Si(100)-p(2×2) (clean, buckled dimers), surface Si atom (bonded to 3 Si, and to I of the adsorbate; 0.3 Å below the adsorbate-free surface's top heavy atom) beside reacted HI (split into I (on Si) and H (on Si)), adsorbed at an areal density of 0.85/nm² by r2SCAN on r2SCAN+rVV10 geometries (remark: other products may be lower) → Bader charge on Si in the ground state 0.31 e, Bader charge of Si with the core hole (hole charge included) -0.95 e
α-quartz silicon(IV) oxide, hydrogen at an interstitial site next to sulfur at the oxygen position, charge -1, atom: Si with 1 H at 1.48 Å, 3 O at 1.64 to 1.66 Å and 1 S at 2.40 Å, 1.5 Å from the defect by r²SCAN → ground-state Bader charge of Si 3.09 e, shift in the QTAIM atomic charge of Si from its value in the defect-free crystal -0.14 e